First-principles data

## 3C-SiC, Fe atom occupying a Si lattice site, -1 charge state with 5 unpaired e⁻, excluding scattering by free carriers
PBEsol (partly with r2SCAN force constants) + T-matrix and Boltzmann transport results
remark: the same calculation in r2SCAN missed its lab check on dopants that give free carriers; the defect's scattering is probably a little low; leaves out scattering by the defect's spin or reorientation; may not be converged in the phonon mesh
κ_L at 300 K with 1 × 10¹⁷ defects/cm³: 482 W/(m K)
κ_L at 300 K with 1 × 10¹⁸ defects/cm³: 470 W/(m K)
κ_lat(300 K) at a defect concentration of 1×10¹⁹ cm⁻³: 402 W/(m K)
κ_ph (T = 300 K, N_def = 1 × 10²⁰ cm⁻³): 241 W/(m K)
lattice thermal conductivity κ_L (300 K, 1e21 defects/cm³): 114 W/(m K)

## TaN (P6̄m2, No. 187), WC structure, uniaxial tensile stress along [0001] superimposed on a constant 2 GPa hydrostatic tension, stress and strain measured from the hydrostatically prestressed state
RPBE results
remark: not checked against measurements; in r2SCAN an instability sets in before the peak
ideal tensile strength σ_ideal at the first Cauchy stress maximum: 102.1 GPa
engineering tensile strain at peak stress: 30 %

## diamond cubic Si (Fd-3m), H on Si's site, charge +1, H relaxed off the site, like an interstitial beside a vacancy
PBEsol results
remark: from a small supercell, whose images affect the defect strongly; rough, as an atom is too loosely held to be harmonic; sensitive to a small gap between the defect's levels
on-site force constant of H along the softest direction: 1.0 eV/Å²
on-site force constant of H along the intermediate principal axis: 1.0 eV/Å²
on-site force constant of H along the stiffest direction: 15.1 eV/Å²

## pristine Rh(111), S atom (bonded to 3 Rh of the surface) of reacted H2S (split into S (on Rh) and 2 × H (on Rh)), coverage 1.01 × 10¹⁴ cm⁻²
RPBE ΔSCF on r2SCAN+rVV10 geometries results
remark: other products may be lower
S 2p3/2 core-level binding energy (CLBE, Fermi-level reference, aligned to one measured peak): 161.75 eV

## bare TiN(100), reaction [C5H7O2]* + MoOCl4 → Cl* + [C5H7O2]MoOCl3* at a full inhibitor layer of acetylacetone (enol) (bound by Hacac → C5H7O2* + ½ H2; 3.4 per nm²), 1.78 nm² cell
rev-vdW-DF2//r2SCAN+rVV10 results
remark: not checked against measurements; in the adsorbed product the ligand only bridges to the surface
ΔE_rxn (separated reactants → adsorbed products): 0.40 eV

## process e⁻ + SnCl₄(PH₃) → SnCl₄⁻ + PH₃ (DEA, gas phase)
PBE0-D3(BJ)//ωB97X-D3(BJ) results
remark: not checked against measurements
thermodynamic threshold energy at 0 K: -2.34 eV

## aqueous conversion of [Cr(HO2)(OH)(H2O)4]⁺ (octahedral, quartet, ligand bound by 1 O, protonated at O) to [Cr(O2)(H2O)4]⁺ (octahedral, quartet, ligand bound by 2 O), balanced by liquid water; ligand, in any protonation state: peroxide
LC-ωPBE-D3(BJ)/SMD//B3LYP-D4 with no outer waters results
remark: not checked against measurements
ΔG° at 25 °C: -0.1 kJ mol⁻¹

## amorphous InGaZnO₄ (a-InGaZnO₄), O atom (bonded to 2 Ga and 1 Zn; 3.67 Å from the defect) at an O vacancy (charge +2; the missing O was bonded to 2 In and 1 Zn; nearest metals In at 2.2 Å, Ga at 2.4 Å, Zn at 2.7 Å, Ga at 3.0 Å and In at 3.0 Å)
r²SCAN results
remark: such values missed their lab check; a learned potential made the glass
C_Q (e²qQ/h) of ¹⁷O: 5.66 MHz
η_Q: 0.28

## HF-mediated Si–Sn bond scission in the SiGeSn model cluster SiF₃-SnH₃ in water, 3 additional explicit H₂O, etchant at 1 mol L⁻¹, associative reaction path
ωB97M-V/SMD//B3LYP-D4 results
remark: this method missed its lab check
overall free-energy barrier ΔG‡ (25 °C, largest climb from the reactants or any earlier minimum): 59.6 kJ mol⁻¹
log10 of the reaction rate per bond in 1/s from the Eyring equation at 25 °C with 1 M etchant: 2.3
log k_2 (Eyring, per bond, k_2 in M⁻¹ s⁻¹, 25 °C, infinite dilution): 2.3

## HI on Al/Ir-terminated IrAl(110)
rev-vdW-DF2 results
remark: this method missed its lab check
surface binding energy of the adsorbate, E_b (negative if bound): -0.62 eV

## gaseous Si(nPr)Cl2⁺, singlet, cation of: dichloro(propyl)silicon
ωB97X-D3(BJ) results
E_ZPE: 2.689 eV

## the gas-phase reaction Co(acac)2 → Co(acac) + acac, acac: acetylacetonato
a collision-limit estimate on r2SCAN-D4//PBE0-D3(BJ) results
remark: not checked against measurements
upper bound on log10(k∞/s⁻¹) at 200 °C: -27.0
upper bound on log10(k∞/s⁻¹) at 300 °C: -18.6
upper bound on log10(k∞/s⁻¹) at 400 °C: -12.8

## Lu:Hf₀.₅Zr₀.₅O₂ in the antipolar Pbca phase, 18.8 cation% Lu, with compensating V_O on 4.69% of O sites, stress-free, Hf₁₃Zr₁₃Lu₆O₆₁ SQS supercell, one configuration
r2SCAN+rVV10 results
remark: a more distorted form of the stress-free antipolar phase is lower
effective coordination number of Lu: 6.5
mean bond distance of Lu to its bonded neighbours: 2.240 Å
effective coordination number of Hf: 6.5
mean bond distance of Hf to its bonded neighbours: 2.123 Å
effective coordination number of Zr: 6.6
mean bond distance of Zr to its bonded neighbours: 2.141 Å

## SiO₂/Si₀.₇₅Ge₀.₂₅(110) system with the in-plane lattice parameter fixed to that of Si, Si atom (bonded to 1 O at 1.65 Å, 2 Si at 2.34 to 2.38 Å and 1 Ge at 2.41 Å; 1.0 Å into the Si0.75Ge0.25 from the interface) in a stack
r2SCAN ΔSCF on HSE06 geometries results
remark: atoms' shifts narrowly missed their lab check; one small model of the interface; the frozen core made Si's shifts 12% too large in test molecules
Si 2p XPS peak shift toward higher binding energy from the average position inside the Si₀.₇₅Ge₀.₂₅: 0.84 eV

## Si₂N₂O (Cmc2₁, No. 36), complex of a N vacancy and H at an interstitial site, charge -1, spin 1/2, about C1 symmetry, nucleus: Si with 1 O at 1.68 Å, 2 N at 1.78 to 1.80 Å and 1 Si at 2.52 Å, 2.69 Å from the atom with the most spin
HSE06 results
remark: this charge is never the stable one; the isotropic part lacks core polarization
²⁹Si isotropic hyperfine coupling constant: -73.4 MHz
b(²⁹Si) (A∥ = a + 2b): -17.6 MHz

## amorphous HfO₂ surface with an OH density of 6.7 nm⁻², reaction O-H* + Ru(tmm)(CO)3 → O-Ru(CO)3(tmm·H)* (Ru(tmm)(CO)3 = tricarbonyl(trimethylenemethane)ruthenium) at a full inhibitor layer of trimethoxy(propyl)silane (bound by Si(nPr)(OMe)3 + H* → SiC5H13O2* + CH4O; 2.5 per nm²), supercell area 1.19 nm², p_gas = 10 Pa
transition-state theory on optB88-vdW//r2SCAN+rVV10 results
remark: not checked against measurements; from a constrained structure, not a true saddle; one patch of a glass that a learned potential made; with estimated vibrations
log10 k_fwd (k_fwd in s⁻¹, adsorbed reactant) at 250 °C: -22.3

## non-crystalline In-Ga oxide of metal composition In:Ga = 1:1, O atom (bonded to 2 In and 1 Ga; 3.06 Å from the defect) at interstitial H (charge -1; as a hydroxyl; nearest metals Ga at 2.4 Å, In at 2.6 Å, In at 2.7 Å, Ga at 2.8 Å and Ga at 2.9 Å)
HSE06 on r2SCAN geometries results
remark: such values missed their lab check; a learned potential made the glass; the structure isn't a minimum in HSE06; metals trap two of the electrons, and in HSE06 such forms are almost never as stable as charge +1; includes a lasting rearrangement of the glass
C_Q (e²qQ/h) of ¹⁷O: 5.30 MHz

## amorphous In-Ga-Zn oxide (In:Ga:Zn = 5:1:6), In atom (neighbours O at 2.07, 2.07, 2.09 and 2.13 Å; H at 2.28 Å; nearest metal Zn at 3.22 Å; 2.28 Å from the defect) at interstitial H (charge 0; as H on metal; nearest metals Zn at 1.7 Å, In at 2.3 Å, In at 2.5 Å, In at 3.1 Å and Zn at 3.2 Å)
r²SCAN results
remark: a learned potential made the glass; the structure isn't a minimum in HSE06; this method's Ga and In couplings were 30 to 70% too small in two measured radicals; the isotropic part lacks core polarization; this form is never the stable one in HSE06
isotropic hyperfine constant A_iso of ¹¹⁵In: -169 MHz
¹¹⁵In hyperfine coupling tensor principal component (smallest in magnitude): -160 MHz
¹¹⁵In HFCC (intermediate-magnitude principal component): -173 MHz
¹¹⁵In hyperfine interaction along the principal axis of strongest coupling: -175 MHz

## TiN/Al₀.₆₇Sc₀.₃₃N/TiN stack in short circuit ((0001)-oriented wurtzite film, Ti-terminated (111) electrodes), 8 cation planes thick, ordered alloy with zigzag chains of the rarer cation, rock-salt TiN strained to fit the film, single domain, with 1/3 N added for each outermost cation at its top interface, polarized toward the top interface
RPBE on r2SCAN+rVV10 geometries results
remark: the same calculation in HSE06 missed its lab check; the electrode is strained by up to 5.6%
electron barrier height for polarization directed away from the interface: 0.57 eV
electron Schottky barrier height with polarization pointing toward the interface: 1.47 eV
hole barrier height for polarization directed away from the interface: 2.45 eV
hole Schottky barrier height with polarization pointing toward the interface: 1.56 eV

## indium cluster (n = 5) on a bare MgO(100) substrate, not reacted with the substrate
PBEsol results
remark: the same calculation in r2SCAN+rVV10 missed its lab check
energy of the heaped or upright form less the flat-lying form: 0.01 eV

## amorphous Si3N4 with 4.3 NH2 and 4.3 NH per nm², reaction N-H* + SiMe2Cl2 → N-SiMe2Cl* + HCl (SiMe2Cl2 = dichlorodimethylsilane), 1.16 nm² cell, gas at 10 Pa
transition-state theory on HSE06-D3(BJ)//r2SCAN+rVV10 results
remark: r2SCAN+rVV10 missed its lab check on sticking probabilities; its edge-sharing tetrahedra may be unusually reactive; one patch of a glass that a learned potential made; other bonds change too; the adsorbed by-product has given its proton to another atom; the slab has a lower form
log10 of the net turnover frequency in s⁻¹ at 150 °C, neglecting competing reactions: -0.5
log10 of the net turnover frequency in s⁻¹ at 250 °C, neglecting competing reactions: -0.6
log10 of the net turnover frequency in s⁻¹ at 350 °C, neglecting competing reactions: -0.6
log10 of the net turnover frequency in s⁻¹ at 450 °C, neglecting competing reactions: -0.6

## the gas-phase dissociation HfCl2Br⁻ → HfCl2⁻ + Br
ωB97M-V//ωB97X-D3(BJ) results
remark: not checked against measurements
dissociation energy D_0: 4.37 eV

## surface reaction Al(CH₃)Cl_ads → Al(CH₃)_ads + Cl_ads on single-crystal W(110)
r2SCAN+rVV10//rev-vdW-DF2 results
remark: this method puts whole depositions too far uphill; a bond is so stretched that an adsorbate may be little more than its pieces
reaction energy with each species adsorbed separately: -0.39 eV

## rutile TiO₂ (P4₂/mnm, No. 136), Cu atom occupying a Ti lattice site, +2 charge state, S = 5/2, symmetry close to C1
r2SCAN on HSE06 geometries results
remark: a lower, rearranged state exists
total copper spin population: 1.03 electrons
total oxygen spin population: 4.12 electrons
total titanium spin population: -0.15 electrons